At the r2SCAN+rVV10 level, the reaction O-[C3H9Si]* + MoCl5 → O-MoCl4* + [C3H9Si]Cl at a full inhibitor layer of (dimethylamino)trimethylsilane (bound by SiMe3(NMe2) + H* → SiC3H9* + C2H7N; 2.7 per nm²) on a-Al$_{2}$O$_{3}$ slab with 7.2 surface OH per nm² (in-plane cell area 1.11 nm²) (remark: one patch of a glass that a learned potential made; the slab has a lower form) shows a d$_{TS}$(Si–Cl), reacting atoms of 2.44 Å, a d$_{TS}$(Mo–O), reacting atoms of 1.89 Å, a d$_{TS}$(Si–O), reacting atoms of 2.20 Å and a d$_{TS}$(Mo–Cl), reacting atoms of 2.47 Å.